[DFT (PBEsol)] Ni₂YSi₂ [I4/mmm], uniaxially strained by +1.6% along [100]: density of states within about 0.2 eV of the Fermi level = 0.596 states/eV per atom, energy relative to the unstrained cell = 2.204 meV/atom, uniaxial stress, positive in tension = 3.226 GPa
[AM05] HfTa2Nb2Ge5 [R3m]: density of states within about 0.2 eV of the Fermi level = 0.499 states/eV per atom